{"formula": "InGaZnO4 (R3m) with Ca on 11.1% of the Zn sites (1.4×10²¹ cm⁻³)", "case": "crystal with Ga and Zn in separate layers, periodic array of neutral dopants, at the undoped r2SCAN lattice, site symmetry m", "xc": "DFT-r2SCAN", "remark": "not checked against measurements; the cell's shape limits the site symmetry", "mean nearest-neighbor distance of Ca [Å]": 2.189, "shortest nearest-neighbor distance of Ca [Å]": 2.163, "longest nearest-neighbor distance of Ca [Å]": 2.199, "displacement of Ca from the lattice site [Å]": 0.02, "mean nearest-neighbor distance of the replaced atom in the undoped host [Å]": 1.987}